Computed values

Calculations on the (131) surface of BaCuSn2 [Cmcm] with r²SCAN yield a work function of 3.4 eV.
Calculations on a (331) slab of V2WOs [#225] with r²SCAN yield a work function of 4.3 eV.
Calculations on a (201) slab of Ti2Rh5Ga [#55] with r²SCAN yield a work function of 4.7 eV.
Calculations on the (10-1) surface of Y6GaSe5 [C2/m] with r2SCAN+rVV10 yield a work function of 2.9 eV.